Calculated properties

* Hf2NbS5Te in Cm, #8, under uniaxial strain of -0.5% in the [100] direction: r²SCAN+D3(BJ) volume 22.6 Å³ per atom
* KCd2Hg2Sb3 in R-3m: r²SCAN density 6.641 g/cm³, mean distance to the nearest neighbour 2.938 Å, lattice constant a 4.796 Å, lattice constant c 38.80 Å, mean distance from the Sb site to its first shell of neighbours 2.890 Å
* TaWMo4CuIr in Pmm2, +1% biaxial strain in the (010) plane: MACE-MPA-0 (machine-learned potential) volume 15.7 Å³ per atom
* intermetallic Cu2Cd3Sn in Cmmm, #65: HSE06 calculated band gap 0.00 eV
* intermetallic Rh2Pd3 in R-3m, #166, at 6 GPa: r²SCAN lattice constant a 2.717 Å, lattice constant c 33.12 Å, density 12.36 g/cm³, mean distance to the nearest neighbour 2.673 Å, shortest distance from Rh to its first shell of neighbours 2.615 Å, longest distance from Rh to its first shell of neighbours 2.717 Å
* ordered Hg0.2Mg0.8S0.6Se0.4 in Imm2, #44: PET-MAD-S 1.6 (machine-learned potential) shear modulus (Hill average) 17.88 GPa, Young's modulus (Hill average) 48.18 GPa, Poisson's ratio (Hill average) 0.347, longitudinal speed of sound in a polycrystal 4.549 km/s, transverse speed of sound in a polycrystal 2.199 km/s, elastic Debye temperature 252.4 K
* B2 LuZn in Pm-3m, #221, under biaxial strain of -0.8% in the (001) plane: rev-vdW-DF2 density of states within about 0.2 eV of the Fermi level 0.875 states/eV per atom, mean Fermi velocity 3.908 10⁵ m/s, energy relative to the unstrained cell 1.443 meV/atom, mean in-plane stress, positive in tension -0.566 GPa
* gold selenide (Au2Se) in Pn-3m, #224: AM05 mean electron mass 0.29 electron masses